{"compound": "tetragonal IrIn₂Sn₂", "space_group": "P4/nbm", "system": "superlattice, 2/2 stacking", "method": "PBEsol", "energy of formation [eV per atom]": -0.15}
{"compound": "cubic perovskite BaNbO₃", "method": "HSE06", "remark": "doubtful: it includes the strain energy of another functional's geometry", "energy of formation [eV per atom]": -2.96}
{"compound": "cubic perovskite NaNbO₃", "method": "RPA@r²SCAN", "energy of formation [eV per atom]": -2.63, "observed": "NaNbO3 (Pbcm): formation enthalpy -1315.9 kJ/mol, or -2.7277 eV/atom (298 K)"}
{"compound": "tetragonal BaCdBiH", "space_group": "P4/nmm", "method": "r²SCAN+D4", "energy of formation [eV per atom]": -0.64}